Simulation summary

* Er3Mn2Co7 (10-10) in R-3m: r2SCAN surface energy σ 1.92 J m⁻²
* Bi2GeO5 in Cmc21: r2SCAN bulk modulus K 67 GPa
* Sn5S7 (001) in C2/m: r2SCAN+rVV10 surface energy σ 0.20 J m⁻²
* Ca2Au9Zn3 in C2/c: r2SCAN mean atomic volume 18.7 Å³/atom
* RbMoO2(AsO4) in Fddd, (111) surface: r2SCAN surface energy σ 0.31 J m⁻²
* enstatite (MgSiO3): r2SCAN+U, scaled to measurement Eem(Mn²⁺) from r²SCAN+U 1.85 eV
* Ba3Sc2Cr2As2O5 in I4/mmm, v_O^{×} defect: r2SCAN vacancy-induced change in total magnetic moment 0.04 μ_B
* Sc2NiAl8 in P4/mmm: MS2 mean atomic volume 16.4 Å³/atom